Simulation summary

1. In1 Mo1 Nb14 (space group P4/mmm, #123), neutral vacant Nb site (site 5 of 5), 32-atom supercell, referenced to the pure elements: HSE06 (remark: doubtful: it includes the strain energy of another functional's geometry) formation energy 3.11 eV
2. Ni2Zn2Ge (space group P-3m1), (10-10) surface, 10.2 Å film: r²SCAN work function 4.38 eV
3. Cu1 Ni1 Pd1 (space group I4mm, #107), neutral Cu on the Ni site, 27 atoms per supercell: r²SCAN density of states within about 0.4 eV of the Fermi level 0.863 states/eV per atom, spin polarisation near the Fermi level -57.81 %, largest spin moment on one atom 0.738 μB
4. La1 Sc1 Zn2 (1 1 0) surface (space group P4/mmm, #123), 9.7 Å thick film: HSE12s calculated band gap 0.00 eV